At the HSE06 level, the (1 1 0) surface of Ti$_5$Ru$_4$Cu in P4/m (14.4 Å thick) shows a work function φ of 3.81 eV.
At the PBEsol level, a (101) film of MgSc$_4$Ag (thickness ~13 Å, Y replacing the outermost Sc atoms) shows a work function φ of 3.06 eV.